First-principles data

We ran DFT-r2SCAN on monoclinic Ce2Ru3Ir3B4 in P2/m (remark: the magnetic order is undecided) and found that its maximum local moment m_max is 0.72 μB, its J_s is 0.12 T, its absolute value of the spin polarization at E_F is 54 % and its min(E_non-FM) − E_FM is 9 meV per magnetic atom.
We ran r2SCAN+U on orthorhombic MgMo2O4 in Pnma and found that its maximum local moment m_max is 1.58 μB and its J_s is 0.00 T.